* wurtzite (B4) ZnO with a bare (10-10) surface, surface O atom (bonded to 3 Zn, and to Zr of the adsorbate; 0.1 Å above the adsorbate-free surface's top heavy atom; one of 2 alike) beside the adsorbed product of the step ZrCp(NMe2)3 → Zr(C5H5)(NMe2)2* + NMe2*, coverage 0.75 × 10¹⁴ cm⁻²: r2SCAN+rVV10 (remark: the product may have lower forms) shortest bond length O-Zn 1.99 Å, longest bond length O-Zn 2.15 Å, bond length O-Zr (to the adsorbate) 2.09 Å